Calculated properties

## Si(100)(2×1)-Cl, one Cl atop each dimer atom, etch step (*Ge)(*Si)(*SiCl)SiCl + Cl(g) → (*Ge)(*SiCl)SiCl2 + *Si• (Cl• breaking the Si-Si back bond; Ge in place of one of the site's Si neighbours), 1.18 nm^2 surface supercell
r2SCAN+rVV10 results
remark: this method missed its lab check on barriers; no saddle was found; semilocal DFT tends to lower or remove radicals' barriers; the barrier from the intact adsorbed state is unknown
barrier height measured from the initial state of the reaction path: 0.00 eV

## α-quartz SiO₂(101̄0) surface with 7.6 vicinal Si-OH groups per nm², etch step (*O)2SiF2 + HF(g) + NH3(g) → (*O)SiF3 + *OH + NH3(g) (HF breaking the Si-O back bond, with NH3 as the proton's relay; once the site has reacted with 1 HF), supercell cross-section 1.31 nm²
RPBE//r2SCAN+rVV10 results
remark: r2SCAN+rVV10 missed its lab check on barriers; a lower path may exist; a proton is already shared or passed in the adsorbed state
E(TS) − E(adsorbed reactants): 1.14 eV

## 2×1-reconstructed Si₀.₅Ge₀.₅(100) surface, one F per dimer atom, etch step (*Ge)2(*SiF)GeF + HF(g) → (*Ge)2GeF2 + *SiHF (HF breaking the Ge-Si dimer bond), 1.22 nm^2 surface supercell
rev-vdW-DF2//r2SCAN+rVV10 results
remark: r2SCAN+rVV10 missed its lab check on barriers; one random arrangement of the alloy
forward activation barrier starting from the adsorbed reactant: 1.54 eV

## Re(0001) with 8.6 F per nm² on its terrace, etch step *ReF4 + *F → ReF5(g) (the Re is an adatom, and takes F from the terrace), 1.05 nm² cell
rev-vdW-DF2//r2SCAN+rVV10 results
remark: not checked against measurements; the reference surface relaxed to a lower form; the surface rearranged as it relaxed
activation barrier: 0.55 eV
activation energy of the reverse reaction, measured from the adsorbed products: 0.47 eV

## otherwise unpassivated GaN(101̄0) surface, reaction H* + H* → H2(g) (recombinative desorption) at two bonded surface atoms (Sc-H and N-H), periodic surface cell, 1.32 nm²
RPBE//r2SCAN+rVV10 results
remark: r2SCAN+rVV10 missed its lab check on barriers
activation barrier: 0.80 eV
reverse reaction barrier relative to the adsorbed product state: 0.40 eV
effective energy barrier including the desorption step (largest climb from any state to any later state): 0.80 eV

## amorphous InGaZnO₄ with a surface OH density of 6.9 nm⁻², reaction O-H* + O-TiCl3* → (O)2TiCl2* + HCl (later ligand exchange; following O-H* + TiCl4 → O-TiCl3* + HCl; the grafted Ti is bonded to one O and one OH of the surface), slab area 1.16 nm² per cell
r2SCAN+rVV10 results
remark: this method missed its lab check on barriers; one patch of a glass that a learned potential made
activation energy: 0.74 eV
reverse barrier height measured from the adsorbed product state: 0.23 eV
overall Ea (max. rise from any state to a later state, incl. desorption): 0.91 eV

## amorphous HfO₂ with 6.7 F/nm², ligand transfer F* + Sn(acac)2 → acac* + SnF(acac), which hands acac to a top Hf atom (originally bonded to 5 F and 1 O), 1.19 nm^2 surface supercell
rev-vdW-DF2//r2SCAN+rVV10 results
remark: r2SCAN+rVV10 missed its lab check on barriers; a higher saddle may lie on the way; a lower path may exist; one patch of a glass that a learned potential made; the saddle may be that of another motion; the surface is metastable, as it has a lower form
forward activation barrier starting from the adsorbed reactant: 0.60 eV
transition-state energy relative to the separated reactants: -0.81 eV
reverse barrier from an intermediate: 0.53 eV

## amorphous SiBCN with 8 at.% H (Si₂₈B₂₄N₅₄C₈H₁₀ model), reaction B-N + CH3OH → B-OCH3 + H-N of one molecule with one B-N bond, site: one bond selected for low TS energy, length: 1.45 Å, attacked B neighbours: 3 N, leaving N neighbours: 1 H + 2 B, angles to the bond at N: 104°, 118°
r2SCAN+rVV10 results
remark: barely checked against measurements; the glass is a bond-switching model; this glass's gap and easiest reactions may be those of defects; probably about 0.2 eV too low, to judge by coupled cluster on molecules; next to no barrier is left with zero-point energy; the attacked bond doesn't fully break
activation energy relative to the molecule's lowest-energy state next to the bond: 0.06 eV

## uncovered W(110) surface, reaction Cl* + AlMe2* → AlMe2Cl (ligand's removal by a reducing agent's fragment; following AlMe2Cl → AlMe2* + Cl*; the grafted Al is bonded to four W of the surface), periodic surface cell, 1.13 nm²
rev-vdW-DF2//r2SCAN+rVV10 results
remark: not checked against measurements; the starting surface has a lower form
activation barrier: 0.38 eV
effective energy barrier including the desorption step (largest climb from any state to any later state): 2.40 eV

## (NH₂ + H)/AlN(101̄0) (1 NH₂ per top Al site, 1 H per top N site), etch step *Al + *NH2 + HF(g) + NH3(g) → *Al-F + NH3(g) + NH3(g) (HF turning NH2 into NH3, with NH3 as the proton's relay), supercell cross-section 0.93 nm²
rev-vdW-DF2//r2SCAN+rVV10 results
remark: not checked against measurements; a barrierless path may exist; a higher saddle may lie on the way; the saddle covers only a later part of the step
forward barrier from the starting geometry of the path: 0.42 eV
transition-state energy relative to the separated reactants: -0.97 eV

## amorphous Zn2SiO4, reaction Si-O + NH3 → Si-NH2 + H-O of one molecule with one Si-O bond, at one 1.63 Å bond picked for a low transition state, with the attacked Si bonded to 4 O, and the leaving O to 1 Si and 2 Zn at angles of 112° and 141° to the bond
r2SCAN on r2SCAN+rVV10 geometries results
remark: barely checked against measurements; a learned potential made the glass; other bonds change too; probably about 0.2 eV too low, to judge by coupled cluster on molecules; the search is unsure in glasses with a metal; includes the molecule's move from another atom, where it may react more easily; the attacked bond doesn't fully break
activation energy relative to the molecule's lowest-energy state next to the bond: 1.47 eV

## pristine (110) facet of AlAs, reaction Sb(CH3)3(g) → Sb(CH3)2* + CH3* (dissociative adsorption; Sb(CH3)2 goes to the As atom and CH3 to the Al atom) at two bonded surface atoms (bare Al and bare As), slab area 1.36 nm² per cell
rev-vdW-DF2//r2SCAN+rVV10 results
remark: r2SCAN+rVV10 missed its lab check on barriers; a higher saddle may lie on the way
E(TS) − E(adsorbed reactants): 1.45 eV
transition-state energy relative to the separated reactants: 0.34 eV
activation barrier for the reverse reaction: 1.86 eV

## fluorinated (1̄11) surface of monoclinic ZrO₂ with 18.0 F atoms per nm², ligand transfer F* + SiHCl(CH3)2 → H* + SiFCl(CH3)2, which hands H to a top Zr atom (originally bonded to 5 F and 3 O), 1.33 nm^2 surface supercell
RPBE//r2SCAN+rVV10 results
remark: r2SCAN+rVV10 missed its lab check on barriers; the starting site has a lower form; the surface is metastable, as it has a lower form
forward activation barrier starting from the adsorbed reactant: 1.05 eV
transition-state energy relative to the separated reactants: 1.47 eV
activation energy of the reverse reaction, measured from the adsorbed products: 0.43 eV

## GaN(0001) with 75 % Cl coverage relative to top-layer Ga, etch step *GaCl + *N + HF(g) + HF(g) → *GaCl-F + *N-H + HF(g), where F is shared with Ga and Ga (HF splitting its H-F bond over GaCl and N, with a second HF as the proton's relay), at one NGa₄ unit with initial-state N–Ga distances of 1.93, 1.94, 1.95 and 1.98 Å, lateral cell area 1.05 nm²
r2SCAN+rVV10 results
remark: not checked against measurements; a higher saddle may lie on the way; other bonds change too; the polar slab has an unscreened field; the saddle covers only a later part of the step
forward activation barrier starting from the adsorbed reactant: 1.86 eV
transition-state energy relative to the separated reactants: 0.66 eV
overall activation barrier including product desorption (maximum energy increase from any state to a subsequent one): 1.86 eV

## fluorinated (111) surface of bixbyite Y₂O₃ (9.3 F per nm²), etch step *YF3 + *O + HF(g) + H2O(g) → *YF3-F + *O-H + H2O(g) (HF splitting its H-F bond over YF3 and O, with H2O as the proton's relay), supercell cross-section 1.94 nm²
rev-vdW-DF2//r2SCAN+rVV10 results
remark: not checked against measurements; the surface has many forms, and lower ones may exist
E(TS) − E(adsorbed reactants): 0.96 eV
transition-state energy relative to the separated reactants: -0.45 eV
activation energy of the reverse reaction starting from the adsorbed products: 0.41 eV

## dimerized Ge(100)-(2×1) with one terminal Ge-F bond per dimer atom, etch step (*Ge)2(*GeF)GeF + H2O(g) + H2O(g) → (*Ge)2(*GeF)Ge(OH) + HF(g) + H2O(g) (H2O replacing F, with a second H2O as the proton's relay), supercell cross-section 1.28 nm²
HSE06-D3(BJ)//r2SCAN+rVV10 with a CCSD(T) cluster correction results
remark: r2SCAN+rVV10 missed its lab check on barriers
E(TS) − E(adsorbed reactants): 0.50 eV
transition-state energy relative to the separated reactants: -0.79 eV
activation energy of the reverse reaction starting from the adsorbed products: 0.27 eV
overall Ea (max. rise from any state to a later one, incl. desorption): 1.40 eV

## anatase TiO₂(001) surface hydroxylated with 4.7 singly coordinated (terminal) OH per nm², reaction OH* + N2H4 → NHNH2* + H2O (surface group's replacement), periodic surface cell, 1.28 nm²
HSE06-D3(BJ)//r2SCAN+rVV10 results
remark: not checked against measurements; a barrierless path may exist
surface reaction barrier from the adsorbed reactant, E_act: 0.73 eV
transition-state energy relative to the separated reactants: -0.09 eV
reverse reaction barrier relative to the adsorbed product state: 0.08 eV
effective energy barrier including the desorption step (largest climb from any state to any later state): 1.16 eV

## otherwise H-passivated 3C-SiC(001)-2×1, reaction SiCl3CH3(g) → SiCl2CH3* + Cl* (dissociative adsorption) at the two atoms of one dimer (bare Si and bare Si), periodic surface cell, 1.52 nm²
HSE06-D3(BJ)//r2SCAN+rVV10 results
remark: r2SCAN+rVV10 missed its lab check on barriers
surface reaction barrier from the adsorbed reactant, E_act: 0.12 eV
transition-state energy relative to the separated reactants: -0.67 eV
activation energy of the reverse reaction: 2.56 eV
energetic span δE, max(Ej − Ei) with state j after state i: 0.12 eV

## bare β-Si3N4(0001), reaction Ti(NMe2)4 → Ti(NMe2)3* + NMe2* (dissociative adsorption), slab area 1.50 nm² per cell
rev-vdW-DF2//r2SCAN+rVV10 results
remark: r2SCAN+rVV10 missed its lab check on barriers; a lower path may exist
E(TS) − E(adsorbed reactants): 0.88 eV
transition-state energy relative to the separated reactants: -4.54 eV

## hydroxylated α-Al₂O₃(0001) surface bearing 15.3 bridging OH per nm², reaction O-H* + YCp3 → O-Y(C5H5)2* + CpH (first ligand exchange), slab area 1.37 nm² per cell
r2SCAN+rVV10 results
remark: this method missed its lab check on barriers
E(TS) − E(adsorbed reactants): 1.04 eV
transition-state energy relative to the separated reactants: 0.01 eV
reverse barrier height measured from the adsorbed product state: 1.06 eV
overall Ea (max. rise from any state to a later state, incl. desorption): 1.04 eV

## a-SiC:H with 42 at.% H (modeled as Si₄₀C₄₄H₆₀), reaction Si-CH3 + HBr → Si-Br + CH4 of one molecule with one Si-CH3 bond, bond with min. ETS among those tested
PBE0-D3(BJ) on r2SCAN+rVV10 geometries results
remark: barely checked against measurements; the glass is a bond-switching model; probably about 0.2 eV too low, to judge by coupled cluster on molecules; a higher saddle may lie on the way
activation energy relative to the molecule's lowest-energy state next to the bond: 0.74 eV

## (011̄2) surface of α-AlF₃ at its hexacoordinate site, ligand transfer F* + HI → I* + HF, which hands I to a top Al atom (originally bonded to 6 F), 1.92 nm^2 surface supercell
RPBE//r2SCAN+rVV10 results
remark: r2SCAN+rVV10 missed its lab check on barriers; a higher saddle may lie on the way; the barrier may be largely the molecule's release from another site
forward activation barrier starting from the adsorbed reactant: 0.86 eV
transition-state energy relative to the separated reactants: 0.74 eV
activation energy of the reverse reaction, measured from the adsorbed products: 0.93 eV
overall activation barrier including product desorption (maximum energy increase from any state to a subsequent one): 0.86 eV

## H-passivated InP(001) with a 2×2 reconstruction, reaction In(CH3)3(g) + H* → In(CH3)2* + CH4(g) (exchange with a surface group; the molecule's C atom bonds to the surface group's H atom, and the rest of the molecule stays on the surface) at a surface P atom, each dimer carrying one hydrogen atom, supercell area 1.39 nm²
r2SCAN+rVV10 results
remark: not checked against measurements
surface reaction barrier from the adsorbed reactant, E_act: 0.84 eV
transition-state energy relative to the separated reactants: -0.17 eV
reverse reaction barrier relative to the adsorbed product state: 1.74 eV

## hydroxylated β-Ga₂O₃(010) with 5.8 terminal and 5.8 bridging OH/nm², reaction O-H* + In(acac)3 → O-In(acac)2* + Hacac (first ligand exchange), periodic surface cell, 1.37 nm²
ωB97M-V//r2SCAN+rVV10 results
remark: r2SCAN+rVV10 missed its lab check on barriers; crowded by its periodic images; the saddle may be that of another motion
surface reaction barrier from the adsorbed reactant, E_act: 0.70 eV
transition-state energy relative to the separated reactants: -1.52 eV
reverse barrier (from the adsorbed state): 0.96 eV